Calculated properties

Compound; System; Theory; Remark; Result
Ti(0001) with a terrace Cl coverage of 5.1 nm⁻²; etch step *TiCl3 + *Cl → TiCl4(g) (the Ti is an adatom, and takes Cl from the terrace), lateral cell area of 1.19 nm²; r2SCAN+rVV10; r2SCAN+rVV10's magnetism here may be an artefact; "ΔE_ZPE for the activation barrier -0.02 eV; zero-point vibrational energy correction to the reaction energy, final state the separated products -0.02 eV"
Ga dangling bond with two As and one O back-bond near the Al₂O₃/Ga-terminated GaAs(001) interface; 0.8 Å into the GaAs from interface 1, the upper cation-terminated (001) face of GaAs against Al2O3, total charge 0, reaction: Ga• + HF → Ga-F + H; HSE06 + transition-state theory with a kT/h prefactor; "one path at one site in one model; the released atom ends up bonded, not free; an end point may not be fully relaxed; not checked against measurements"; "log10 k_−1 (k_−1 in s⁻¹, reverse step, ZPE-corrected) at 125 °C 1.1; log10 k_−1 (k_−1 in s⁻¹, reverse step, ZPE-corrected) at 400 °C 6.2"